DFT results

We ran HSE06 on r2SCAN+rVV10 geometries on a nonpolar o-phase (Pbcn) HfO₂ (111) film with 2 layers of metal ions and vacuum on both sides (indexed on a 4.9 × 5.7 × 5.2 Å cell, bare) (remark: not checked against measurements; the k-mesh can miss a band edge) and found that its electron affinity (from the bulk band edge, mean of both faces) is 1.71 eV.
We ran r2SCAN+rVV10 on a free-standing (111) slab of polar orthorhombic (Pca21) ZrO₂ with 5 cation layers (polar axis c, with 4 HF taken up on each face per 46 Å² cell) (remark: not checked against measurements; some molecules are loosely bound and turn easily; sensitive to the arrangement of H; the k-mesh can miss a band edge) and found that its electron affinity (from the bulk band edge, polarization's positive face) is 2.20 eV and its electron affinity (from the bulk band edge, polarization's negative face) is 4.46 eV.